Ba2FN2 (C2/c, No. 15), (001) biaxial strain, ε = +2% by GGA-PBEsol → volume 20 Å³/atom
MnPbPd2 (Fm-3m, No. 225), (001) biaxial strain, ε = +2.4% by AM05 → volume 17 Å³/atom
ordered Hg0.5Zn0.5S (R3m, No. 160) by PET-OMAD-S (machine-learned potential) → volume 22 Å³/atom
Be2BiP3Si2 (C2, No. 5) by r²SCAN → volume 19 Å³/atom
Ta10VZr (C2/m, No. 12) by GGA-PBEsol → volume 18 Å³/atom
In2S2Se (R-3m, No. 166) by r2SCAN+rVV10+SOC → volume 23 Å³/atom
AlAs3Ga4N2 (C2, No. 5) by GGA-PBEsol → volume 17 Å³/atom
HgSnTe4Zn2 (I-4, No. 82) by GGA-PBEsol → volume 33 Å³/atom